Formula & Space group & System & Method & Enthalpy of dissolution per Mg atom [eV] & Solution energy of Mg referenced to its chemical potential at saturation [eV] & Mg impurity relaxation volume Ω$_{rel}$ [Å^3] \\
\hline
Ru$_3$Si & P4/mmm & dilute Mg impurity & r²SCAN & -0.58 & 0.41 & 3.1 \\
Zr$_3$C$_2$ & R$\bar{3}$m & dilute Mg impurity & r²SCAN & 1.68 & 1.70 & -0.4 \\
C15 TiCr$_2$ & - & dilute Mg impurity & r²SCAN & 2.10 & 2.10 & 1.3 \\
Co$_4$Ir$_3$ & Immm & dilute Mg impurity & r²SCAN & -0.44 & 0.80 & 6.1 \\